Calculated properties

We ran PBEsol on HSE06 geometries on an Y–Li defect pair (Y$_\text{Hf}$–Li$_\text{i}$) in baddeleyite-type HfO$_2$ (charge -1, spin 1/2, about C1 symmetry, nucleus: Hf with 7 O at 2.05 to 2.26 Å, 5.62 Å from the atom with the most spin) (remark: hardly checked against measurements for such a metal; this charge is never the stable one; the orbital term is left out, and may be large; the isotropic part lacks core polarization) and found that its isotropic ¹⁷⁷Hf hyperfine coupling a is 17.5 MHz and its axial ¹⁷⁷Hf hyperfine coupling b (A∥ = a + 2b) is -0.55 MHz.